First-principles data

bond cleavage in isolated IrCl(CO)⁻ giving IrCl⁻ + CO
functional: ωB97M-V//ωB97X-D3(BJ)
remark: not checked against measurements; a ground state's spin is unsure
reaction energy for dissociation at 0 K: 3.77 eV

the gas-phase dissociation SiH(NEt2)⁻ → Si(NEt2)⁻ + H
functional: ωB97M-V//ωB97X-D3(BJ)
remark: not checked against measurements; a ground state's spin is unsure; more diffuse functions might bind the anion more
reaction energy for dissociation at 0 K: 3.20 eV

Te(OH)⁺(g) → Te(g) + OH⁺(g)
functional: ωB97M-V//ωB97X-D3(BJ)
remark: not checked against measurements
reaction energy for dissociation at 0 K: 6.97 eV

gas-phase dissociation CH2FCF2⁻ (in loosely held pieces) → CF2 + CH2F⁻, parent molecule: 1,1,2-trifluoroethyl radical
functional: ωB97M-V//ωB97X-D3(BJ)
remark: not checked against measurements
reaction energy for dissociation at 0 K: 4.32 eV

the gas-phase dissociation AlMe3(OMe2)⁺ → AlMe3 + Me2O⁺
functional: ωB97M-V//ωB97X-D3(BJ)
remark: not checked against measurements
reaction energy for dissociation at 0 K: 2.73 eV

gas-phase unimolecular decomposition of the SiHClBr2 cation to SiClBr2 + H⁺
functional: ωB97M-V//ωB97X-D3(BJ)
remark: not checked against measurements
reaction energy for dissociation at 0 K: 6.89 eV

gas-phase bond cleavage in RhF2(NH2)⁻ yielding RhF(NH2) + F⁻
functional: ωB97M-V//ωB97X-D3(BJ)
remark: not checked against measurements; a ground state's spin is unsure
reaction energy for dissociation at 0 K: 2.80 eV

gas-phase dissociation HfCl2(OtBu)⁻ → HfCl(OtBu) + Cl⁻
functional: ωB97M-V//ωB97X-D3(BJ)
remark: not checked against measurements; the spin-orbit correction may lower a closed shell slightly too much
reaction energy for dissociation at 0 K: 2.38 eV

the gas-phase dissociation SiF2(NEtMe)⁻ → SiF(NEtMe)⁻ + F
functional: ωB97M-V//ωB97X-D3(BJ)
remark: not checked against measurements
reaction energy for dissociation at 0 K: 6.58 eV

gas-phase dissociation SiEt(OMe)⁺ → Si(OMe) + C2H5⁺
functional: ωB97M-V//ωB97X-D3(BJ)
remark: not checked against measurements
reaction energy for dissociation at 0 K: 3.24 eV

gas-phase dissociation ZnCl(NMe2)⁻ → Zn(NMe2) + Cl⁻
functional: ωB97M-V//ωB97X-D3(BJ)
remark: not checked against measurements
reaction energy for dissociation at 0 K: 1.61 eV

Te(CF3)⁻(g) → Te(g) + CF3⁻(g)
functional: ωB97M-V//ωB97X-D3(BJ)
remark: not checked against measurements
reaction energy for dissociation at 0 K: 2.97 eV

gas-phase dissociation GaMe2(NEt2)⁺ → GaMe2 + NEt2⁺ (rearranged)
functional: ωB97M-V//ωB97X-D3(BJ)
remark: not checked against measurements
reaction energy for dissociation at 0 K: 1.18 eV

fragmentation of gaseous RuOF⁺ to RuF⁺ and a neutral O atom
functional: ωB97M-V//ωB97X-D3(BJ)
remark: not checked against measurements
reaction energy for dissociation at 0 K: 4.09 eV

gas-phase dissociation W(CO)4(NCMe)⁺ → W(CO)4⁺ + MeCN, NCMe: acetonitrile
functional: ωB97M-V//ωB97X-D3(BJ)
remark: not checked against measurements; far from the other functionals
reaction energy for dissociation at 0 K: 2.57 eV

the gas-phase dissociation InH3(NHMe2)⁺ (in loosely held pieces) → InH2(NHMe2)⁺ + H
functional: ωB97M-V//ωB97X-D3(BJ)
remark: not checked against measurements
reaction energy for dissociation at 0 K: 1.13 eV